Calculated properties

Ru4CuGa5 (space group P4/mmm) by r²SCAN => bulk modulus of elasticity 197 GPa
CsBiMgBr6 (space group P312) by r2SCAN+rVV10 => bulk modulus of elasticity 13.4 GPa
La4CoSn (space group C2/m) by r²SCAN => bulk modulus of elasticity 39.4 GPa
Ba3(PSe4)(PO4) (space group P-1) by r²SCAN => bulk modulus of elasticity 34.8 GPa
La4AgTe2Se (space group P2/m) by r2SCAN+rVV10 => bulk modulus of elasticity 59.5 GPa
Mo2Co3Si (space group P63/mmc) by r²SCAN => bulk modulus of elasticity 193 GPa
cubic antiperovskite Ba3BiN by r2SCAN+rVV10 => bulk modulus of elasticity 41.2 GPa
HfTaRu2 (space group Fm-3m) by r²SCAN => bulk modulus of elasticity 228 GPa
CoRuAl2 (space group P4/mmm) by r²SCAN => bulk modulus of elasticity 180 GPa
BaPtBi (space group P-6m2) by r2SCAN+rVV10 => bulk modulus of elasticity 51.7 GPa
yttrium zirconate (Y2Zr2O7) (space group C2/m) by r²SCAN => bulk modulus of elasticity 90.6 GPa
La8CoPt2 (space group C2/m) by r²SCAN => bulk modulus of elasticity 28.3 GPa
CaAg3O(PO4)3 (space group P21/m) by r²SCAN => bulk modulus of elasticity 63.7 GPa
Ge-fresnoite (barium titanium germanate) (space group P4bm) by r²SCAN => bulk modulus of elasticity 72.6 GPa
AgSb(SO4)2 (space group R-3) by r²SCAN => bulk modulus of elasticity 42.8 GPa
Ca3Pt6Si2 (space group Im-3m) by r²SCAN => bulk modulus of elasticity 132 GPa
Ca(SCN)2·4H2O (space group P3221) by r2SCAN+rVV10 => bulk modulus of elasticity 24.4 GPa
KPb2P5O15 (space group Pc) by r²SCAN => bulk modulus of elasticity 38.8 GPa
AlSiO3(OH) (space group P21/c) by r²SCAN => bulk modulus of elasticity 111 GPa
PdTiTe4 (space group P2/m) by r2SCAN+rVV10 => bulk modulus of elasticity 33.6 GPa
KAs4O6I (space group P6/mmm) by r2SCAN+rVV10 => bulk modulus of elasticity 30.2 GPa
Y6In2O (space group Fm-3m) by r²SCAN => bulk modulus of elasticity 64.7 GPa
YGeF7 (space group P21) by r²SCAN => bulk modulus of elasticity 50.7 GPa
neodymium iridate pyrochlore by r²SCAN => bulk modulus of elasticity 201 GPa